First-principles data

AlTe in R-3m / DFT-LDA / relative energy vs. the R3m polymorph: 3.35 meV/atom
Nb2GaC MAX phase / HSE06 hybrid DFT (remark: doubtful: it includes the strain energy of another functional's geometry) / relative energy vs. the R3m polymorph: -3.96 meV/atom
AlSe in R-3m / PET-OMAD-S (machine-learned potential) (remark: doubtful: it includes the strain energy of another functional's geometry) / relative energy vs. the R3m polymorph: 1.88 meV/atom
ordered Mg0.5Zn0.5S in Pmc2_1 / WC (remark: doubtful: it includes the strain energy of another functional's geometry) / relative energy vs. the R3m polymorph: -10.09 meV/atom
GaAlN2 in P3m1 / WC (remark: doubtful: it includes the strain energy of another functional's geometry) / relative energy vs. the R3m polymorph: -9.82 meV/atom
CdZnTe2 in P-4m2 / MACE-MPA-0 (machine-learned potential) / relative energy vs. the R3m polymorph: -7.36 meV/atom
CuAu-I Ga0.5Al0.5As / PET-MAD-S 1.6 (machine-learned potential) / relative energy vs. the R3m polymorph: 1.66 meV/atom
post-aragonite SrCO3 in Pmmn / DFT (PBEsol) / relative energy vs. the R3m polymorph: 57.15 meV/atom
2H-WTe2 in P63/mmc / rev-vdW-DF2 / relative energy vs. the R3m polymorph: -4.46 meV/atom